crystal	space group	case	functional	remark	result
In4Al3P6As	R3m, rhombohedral	neutral P_In defect (site 2 of 4), 42-atom supercell, elemental reference states	mBEEF	doubtful: it includes the strain energy of another functional's geometry	formation energy E_f 2.76 eV
AuSbTe2	Cmmm, orthorhombic	neutral Au_i defect, 32-atom supercell, elemental reference states	AM05	doubtful: it includes the strain energy of another functional's geometry	formation energy E_f 0.82 eV
MgPt3O6	Cmmm	Na substituting for Mg, 1 in 6	hybrid DFT (HSE06)	doubtful: it includes the strain energy of another functional's geometry	substitution energy 2.79 eV
YSc2Ni3	-	film with its surfaces parallel to the (110) planes, ~9 Å thick, outermost Sc replaced by Hf	DFT (r2SCAN)	-	mean density of states in a window of roughly ±0.2 eV centred on E_F 0.765 states/eV per atom